Simulation summary

With a mean-field microkinetic model on rev-vdW-DF2 (worse than guessing on published processes), we obtain for thermal ALD of Mo5Si3 on Si-terminated Mo5Si3(110) using MoO2Cl2 and then SiH2Cl2 (doses: 10 Pa for 2 s then 100 Pa for 10 s, with 5 s purges) (remark: this model missed its lab check; some by-products' volatility is assumed; saturation is unsure, as dense layers rebuild the surface; no growth of Mo5Si3, with solid SiO2 favoured; that may be false, as this functional puts deposition too far uphill) a net Mo growth per cycle at 400 °C of 0.00 atoms/nm² and a net Si growth per cycle at 400 °C of 0.00 atoms/nm².
With a mean-field microkinetic model on r2SCAN+rVV10//rev-vdW-DF2 (worse than guessing on published processes), we obtain for thermal atomic layer deposition of MoSi2 on the Si-terminated (10-11) surface of hexagonal MoSi2 using MoF5 followed by Si3H8 (doses: 10 Pa for 2 s then 100 Pa for 10 s, with 5 s purges) (remark: this model missed its lab check; some by-products' volatility is assumed; saturation is unsure, as dense layers rebuild the surface; self-limited growth; the amount may depend on the film's assumed reach; the outcome rests on a by-product's vapour pressure, which is very unsure) a net Mo growth per cycle at 200 °C of 11 atoms/nm² and a net Si growth per cycle at 200 °C of 22 atoms/nm².
Calculations on the MoO2I2/CH3OH thermal ALD process for Mo on Mo(111) (doses: 10 Pa for 2 s then 100 Pa for 10 s, with 5 s purges) with a mean-field microkinetic model on r2SCAN+rVV10//rev-vdW-DF2 (worse than guessing on published processes) (remark: this model missed its lab check; a real surface may go on oxidising; self-limited growth, with solid MoO2 favoured; the precursor alone deposits more if its residues can form a compound) yield a net Mo growth per cycle at 300 °C of 1.2 atoms/nm².